Computed values

Compound	Symmetry	Case	Functional	Result
ZnHgMg2Te4	#156	-	PET-MAD-S 1.6 (machine-learned potential)	VRH shear modulus G 12.00 GPa; Young's modulus (Voigt–Reuss–Hill average) 32.55 GPa; c11 53.94 GPa; c12 30.85 GPa; c13 25.30 GPa; c33 70.73 GPa
SnPtSc2	#123	-	optPBE-vdW	DOS within ~0.2 eV of E_F 0.658 states/eV per atom; average v_F 3.959 10⁵ m/s
Ni2AuZn	P4/mmm	-	SevenNet-l3i5 (machine-learned potential)	K_0 143 GPa
SnAuPd3(001) surface	#15	4.6 Å thick film	HSE06	calculated E_g 0.0 eV